With r2SCAN, we obtain for Zr3RhPd2 (Cmmm) a formation energy per atom of -0.66 eV atom⁻¹.

With r2SCAN, we obtain for Hf2IrPt (Cmcm) a formation energy per atom of -1.07 eV atom⁻¹.